Crystal & Symmetry & Case & Method & ¹³C hyperfine A-tensor eigenvalue closest to zero [MHz] & ¹³C hyperfine principal value A$_2$ (intermediate in magnitude) [MHz] & ¹³C hyperfine tensor eigenvalue with the largest absolute value [MHz] & Core-polarization correction to the ¹³C Fermi-contact hyperfine coupling [MHz] \\
\hline
cubic diamond (carbon) & - & tin–aluminum complex (Sn$_{\mathrm{C}}$–Al$_{\mathrm{C}}$), charge 0, spin 1/2, about Cs symmetry, nucleus: C with 4 C at 1.52 to 1.55 Å, 4.19 Å from the atom with the most spin & HSE06 & 12.9 & 13.3 & 16.6 & -0.50 \\
4H-SiC & P63mc & B on Si's site next to C on Si's site, 4H polytype, charge 0, spin 1/2, on the quasi-cubic site of Si and the quasi-cubic site of Si, about C1 symmetry, nucleus: C with 4 Si at 1.88 to 1.90 Å, 2.94 Å from the atom with the most spin & HSE06 & 9.33 & 9.52 & 24.2 & -5.09 \\
α-aluminum(III) oxide & R$\bar{3}$c, #167 & carbon–carbon complex (C$_{\mathrm{O}}$–C$_{\mathrm{O}}$), charge 0, spin 1, about C1 symmetry, nucleus: C with 1 C at 1.43 Å and 3 Al at 1.94 to 2.06 Å, part of the defect and with the most spin & HSE06 & 17.1 & -19.2 & 49.6 & -39.1 \\
monoclinic zirconium(IV) oxide & P2$_1$/c, #14 & magnesium–carbon complex (Mg$_{\mathrm{Zr}}$–C$_{\mathrm{O}}$), charge 0, spin 1, on the O site with 3 Zr at a mean 2.09 Å, about C1 symmetry, nucleus: C with 1 O at 1.32 Å, 3 Zr at 2.36 to 2.71 Å and 1 Mg at 2.40 Å, part of the defect and with the most spin & HSE06 & -13.4 & 72.4 & 82.8 & -66.0 \\
HfZrO4 & Pc & C on O's site next to Mg on Hf's site, polar orthorhombic phase, Hf and Zr in alternate (001) planes, charge -1, spin 1/2, on the O site with 2 Hf and 1 Zr at a mean 2.11 Å, about C1 symmetry, nucleus: C with 1 O at 1.40 Å, 1 Hf at 2.21 Å, 2 Zr at 2.31 to 2.54 Å and 1 Mg at 2.33 Å, part of the defect and with the most spin & HSE06 & -6.20 & -12.7 & 166 & -67.1 \\